Calculated properties

HSE06 gives CsTlK₂S₂ (Pmn2₁) (remark: doubtful: it includes the strain energy of another functional's geometry) an energy of mixing from CsKS and TlKS in the Pnma structure of 7.452 meV/atom.